1. TlPb2Se3 (P-3m1, #164): r2SCAN+rVV10, from the Fermi surface mean intraband plasma frequency 3.62 eV
2. CaTa2O6 (Pnma, #62), (101) surface: r2SCAN γ_surf 1.1 J m⁻²
3. NiInF6 (R-3, #148): r2SCAN D_calc 4.66 g cm⁻³, energy above the convex hull of competing phases 41 meV atom⁻¹, cohesive energy per atom 3.85 eV atom⁻¹
4. Er3B5O12 (Pmna, #53), (101) surface: r2SCAN γ_surf 1.5 J m⁻²
5. CrO(OH) (Pmn21): Boltzmann equation in r2SCAN+U relative contribution of phonon coherences to the lattice thermal conductivity at room temperature (BTE, r2SCAN+U) 0.22 %, mean phonon Γ/ω at room temperature (r2SCAN+U BTE) 0.44 %
6. UZrC2 (R-3m): r2SCAN K0 167 GPa
7. Rb3Au3As2 (R-3m, #166): a model fitted to full electron-phonon transport (PBEsol, on bands fitted to HSE06's, with spin-orbit coupling) maximum p-type power factor (direction-averaged, from a model fitted to full matrix elements) 4.7 μW/(cm K²)
8. Rh5Pt2 (C2/m, #12), spin-orbit: if heavy: the Boltzmann equation for a metal (r2SCAN, scaled by Ziman's formula, with PBEsol's spin-orbit correction) phonon-limited resistivity at 77 K from the Ziman formula (r2SCAN, including any spin-orbit correction) 1.58 μΩ-cm
9. KPb4S5 (I4/m, #87), (100) surface: r2SCAN+rVV10 electron work function 4.6 eV
10. hexagonal La2O2S (P-3m1): HSE06 maximum directional lattice thermal conductivity κ_lat at room temperature with the HSE06 hybrid functional 11.27 W/m·K
11. Ba3ZnO4 (Pnma): TASK calculated VBM–CBM gap 4.5 eV
12. SrMgN (Cmcm, #63): r2SCAN, from the optical spectrum free-carrier plasma energy 3.03 eV
13. CaMg2F6 (P-31m, #162), (11-20) surface: r2SCAN γ_surf 0.8 J m⁻²
14. Mg3WN4 (Pmn21, #31): HSE06 calculated minimum direct band gap 4.99 eV
15. Bi2WO6 (Aea2, #41): HSEsol total magnetic moment per atom 0.0 μ_B/atom
16. Zn4OS3 (P-43m, #215): a thermal average over PBEsol's bands (fitted to HSE06's) conduction-band conductivity mass m*σ based on HSE06 band energies 0.231 m_e
17. α-Zn3V2O8, temperature: 300, mass of: Zn, mass: 24.3: Boltzmann equation in r2SCAN, with Zn's mass set to 24.3 directionally averaged κL at room temperature from the r2SCAN phonon BTE with one element's mass altered 4.39 W/m·K, maximum directional κL at room temperature from the r2SCAN phonon Boltzmann transport equation with one element's mass modified 5.37 W/m·K, r2SCAN BTE phonon thermal conductivity κph in the direction of poorest heat conduction at room temperature, with one element assigned a different mass 3.89 W/m·K, r2SCAN-BTE phonon thermal conductivity anisotropy factor (highest/lowest direction) at room temperature after changing the atomic mass of one element 1.38, κ_lat (avg., isotopically pure, 300 K, r2SCAN-BTE, mass of one element modified) 4.40 W/m·K, mean phonon Γ/ω at room temperature (r2SCAN BTE, atomic mass of one species altered) 3.38 %
18. Fe4CoSiB2 (I4/mcm), (114) surface: r2SCAN γ_surf 2.3 J m⁻²
19. HfZrSeS5 (Pm): r2SCAN+rVV10 cell volume per atom 21 Å³ per atom
20. ScPtZn (Cmcm): r2SCAN r2SCAN electron-phonon resistivity at room temperature in the lowest-resistivity direction 9.07 μΩ-cm
21. CdI2-type GeI2: AMSET without the carriers' screening of phonons (r2SCAN's bands fitted to HSE06's, with spin-orbit coupling) polar optical phonon (POP) fraction of intrinsic hole scattering at 600 K 89 %, p-type power factor anisotropy at 600 K (AMSET, best-axis peak over worst-axis value at the same doping) 2.1, maximum p-type power factor along the best axis at 600 K from AMSET 9.1 μW/(cm K²), AMSET electrical conductivity at 600 K for a hole concentration of 10¹⁹ cm⁻³ 5 S/cm, hole mobility at p = 10¹⁹ cm⁻³ and 600 K (AMSET) 3 cm²/(V s)
22. Ca3Rh7B2 (R-3m, #166), (10-14) surface: r2SCAN electron work function 3.4 eV
23. Ca6TiO8 (Fm-3m, #225): r2SCAN+rVV10 formation energy per atom -3.3 eV atom⁻¹
24. Sc3NS3 (Pnma, #62), (100) surface: r2SCAN E_vac − E_VBM 5.8 eV